- gas-phase bond cleavage in SiH2Br2⁻ yielding SiH2Br + Br⁻: ωB97M-V//ωB97X-D3(BJ) (remark: not checked against measurements) dissociation energy at 0 K 1.35 eV